First-principles data

Task: estimate the r2SCAN result for Y₁₂Ni₆P (Im3̄).
Answer: phosphorus electric field gradient (Vzz) 0.00 ×10²¹ V/m²